DFT results

* Mg₃PtPd₂ (space group P4/mmm): r2SCAN+SOC heat of formation -0.77 eV atom⁻¹